Q: What does r2SCAN give for Pb2MgSn2S5 (space group R-3m, no. 166)?
A: The lowest zone-center optical phonon frequency (negative if imaginary) is 24.30 cm-1.

Task: estimate the r2SCAN+rVV10 result for Rh5Pb (space group P2/m, no. 10).
Answer: atomic volume 15 Å³/atom

Task: estimate the PET-MAD-S 1.6+D3(BJ) (machine-learned potential) result for P2Se (space group P2_1/m, no. 11).
Answer: lowest zone-center optical phonon frequency (negative if imaginary) 79.35 cm-1

Q: What does PET-OMat-S (machine-learned potential) give for RuCuAl2 (space group Fm-3m, no. 225)?
A: The E_f is -0.4 eV/atom.

Q: What does HSE06 give for Pt (uniaxially strained by +2% along [001])?
A: The near-Fermi-level density of states (DOS, window half-width ≈ 0.2 eV) is 1.398 states/eV per atom, the Fermi velocity averaged over the Fermi surface is 5.039 10⁵ m/s, the energy relative to the unstrained structure is 1.242 meV per atom and the uniaxial tensile stress (negative in compression) is 1.758 GPa.

Task: estimate the HSE06 result for CsNa2H3 (space group Immm, no. 71).
Answer: computed VBM–CBM gap 3.9 eV

Q: What does PET-OMat-S (machine-learned potential) give for TiAuCuZn (space group F-43m)?
A: The lowest zone-center optical phonon frequency (negative if imaginary) is 105.4 cm-1.

Q: What does LDA give for MoSbBi (space group I4/mmm, no. 139) (+0.5% equibiaxial strain in (001))?
A: The near-Fermi-level density of states (DOS, window half-width ≈ 0.2 eV) is 0.571 states/eV per atom.

Q: What does PET-OMat-S (machine-learned potential) give for TaNbIr4Al6 (space group I4/mmm, no. 139)?
A: The G_Hill is 101.3 GPa, the Young's modulus (Voigt–Reuss–Hill average) is 258.3 GPa, the elastic stiffness constant C11 is 311.3 GPa, the elastic stiffness constant C12 is 140.1 GPa, the elastic stiffness constant C13 is 138.9 GPa and the elastic stiffness constant C33 is 266.6 GPa.

Task: estimate the MN12-SX result for BaSi2 (space group P6/mmm, no. 191).
Answer: near-Fermi-level density of states (DOS, window half-width ≈ 0.2 eV) 0.509 states/eV per atom and Fermi velocity averaged over the Fermi surface 6.578 10⁵ m/s

Task: estimate the r2SCAN result for La4Ga4O4Se3S5 (space group Pm, no. 6).
Answer: m_e* 0.85 m0

Task: estimate the LDA result for Y2SiBr2 (space group R-3m, no. 166) (remark: without LO-TO splitting).
Answer: top zone-centre optical mode 348 cm-1

Q: What does PBEsol give for La3CuAl3Ge2 (space group P-62m)?
A: The compression modulus is 76 GPa.

Task: estimate the LAK result for Zr4BN3 (space group Pm-3m, no. 221).
Answer: E_f -1.6 eV/atom

Task: estimate the PBEsol result for LaPt4Al3 (space group R-3m, no. 166).
Answer: elastic stiffness constant C33 183.8 GPa, elastic stiffness constant C44 59.18 GPa, isotropic Poisson ratio (VRH) 0.315, polycrystalline longitudinal sound velocity 4.326 km/s, isotropic aggregate V_S 2.250 km/s and Debye temperature (elastic) 289.4 K

Q: What does HSE06 give for K2TlVSe4 (space group I-42m, no. 121) (uniaxially strained by +2% along [001])?
A: The computed VBM–CBM gap is 2.2 eV.

Q: What does r2SCAN give for ScHfS (space group P4/nmm, no. 129)?
A: The near-Fermi-level density of states (DOS, window half-width ≈ 0.2 eV) is 0.662 states/eV per atom, the ħω_p (directional average) is 3.665 eV, the ħω_p,ab is 4.100 eV, the Drude plasma frequency for light polarized along c is 2.586 eV, the ⟨ρλ⟩ (orientational average) is 15.63 10⁻¹⁶ Ω m² and the bulk resistivity × MFP, basal plane is 13.12 10⁻¹⁶ Ω m².

Q: What does r2SCAN give for A15 Ta3Si (space group Pm-3n, no. 223)?
A: The near-Fermi-level density of states (DOS, window half-width ≈ 0.4 eV) is 0.874 states/eV per atom and the maximum zone-centre phonon frequency ω_max of the modelled cell is 264.0 cm-1.

Task: estimate the GW (G0W0 from PBE) result for Na2MgHgF6 (space group R3) (-1% uniaxial strain along [1-100]).
Answer: computed VBM–CBM gap 6.0 eV

Task: estimate the r2SCAN result for MgScIrNi (space group F-43m, no. 216).
Answer: near-Fermi-level density of states (DOS, window half-width ≈ 0.2 eV) 0.357 states/eV per atom, Fermi velocity averaged over the Fermi surface 4.219 10⁵ m/s, ħω_p (directional average) 3.636 eV and ⟨ρλ⟩ (orientational average) 20.90 10⁻¹⁶ Ω m²

Q: What does PBEsol give for KLi2BiS4 (space group I-42m, no. 121)?
A: The reciprocal of the direction-averaged inverse hole effective mass is 1.842 m0, the G_Hill is 12.97 GPa, the Young's modulus (Voigt–Reuss–Hill average) is 33.34 GPa, the elastic stiffness constant C11 is 52.20 GPa and the elastic stiffness constant C12 is 25.87 GPa.

Task: estimate the r2SCAN result for NiV2Te4 (space group C2/m).
Answer: theoretical density 7.485 g/cc, average nearest-neighbor distance 2.624 Å, a-axis length 13.89 Å, b-axis lattice constant 3.646 Å, unit-cell parameter c 6.604 Å and β (conventional cell) 117.1 deg

Q: What does MACE-MPA-0 (machine-learned potential) give for Nb2MoRu4Ag (space group P4/mmm)?
A: The elastic stiffness constant C44 is 96.62 GPa, the isotropic Poisson ratio (VRH) is 0.366, the polycrystalline longitudinal sound velocity is 5.650 km/s, the isotropic aggregate V_S is 2.596 km/s and the Debye temperature (elastic) is 348.5 K.

Q: What does PET-OMAD-S (machine-learned potential) give for CsHF (space group C2/m, no. 12) (uniaxially strained by -0.75% along [100])?
A: The energy relative to the unstrained structure is 0.150 meV per atom and the uniaxial tensile stress (negative in compression) is -0.296 GPa.